First-principles data

Task: estimate the r2SCAN+D4 result for the triclinic C2H6B2F2(001) surface [P-1].
Answer: surface energy 0.09 J m⁻²

Q: What does r2SCAN+rVV10 give for beta-tin monosulfide?
A: The magnetization M is 0.00 μB per atom.

Task: estimate the HSE06 result for LiInP [P63/mmc].
Answer: ΔEf -0.52 eV atom⁻¹

Task: estimate the HSE06 result for trigonal Bi3BaGe3As5O24 [P3].
Answer: calculated smallest valence-to-conduction band separation at the same k-point 4.18 eV, volumetric mass density 6.54 g/cm3 and energy relative to competing phases 23 meV/atom

Q: What does r2SCAN give for cubic magnesium scandium nitride (MgSc3N3) [I-43m]?
A: The magnetization M is 0.00 μB per atom.

Q: What does r2SCAN give for orthorhombic ordered Na0.5Li0.5C6 [Immm]?
A: The cell volume per atom is 9.4 Å3/atom.

Task: estimate the r2SCAN with independent particles and r2SCAN's gap result for orthorhombic calcium lutetium oxide (CaLu2O4) [Pnma] (gap: own, wavelength: 589, thickness: 500).
Answer: polarization-dependent absorption edge shift 0.23 eV, abs. coeff. (589 nm) 0.00 per μm, maximum theoretical power conversion efficiency (PCE) of a solar absorber layer 500 nm thick 0.0 %, ε∞ (IPA) 4.14 and Abbe value 32.1

Q: What does r2SCAN give for tetragonal Li-Ba-Cd compound Li2BaCd4 [I4/mmm]?
A: The ΔEf is -0.29 eV atom⁻¹.

Q: What does r2SCAN+U give for monoclinic copper mercury oxide (CuHgO2) [P21/c]?
A: The shear modulus of elasticity is 30 GPa and the Young's modulus is 80 GPa.

Q: What does HSE06+D3 give for tetragonal PbAgLiSiS4 [I-4]?
A: The ΔEf is -0.81 eV atom⁻¹.

Q: What does r2SCAN give for hexagonal BaNiO3 (barium nickelate) [P63cm] (temperature: 300)?
A: The c-axis κ_lat at 300 K from first-principles Boltzmann transport (r²SCAN) is 36.70 W m-1 K-1.

Task: estimate the r2SCAN with the gap of HSE06, with independent particles result for monoclinic palladium gold oxide (Pd5Au2O8) [P21/c].
Answer: k_film(193 nm) 1.34 and film refractive index at 193 nm 2.28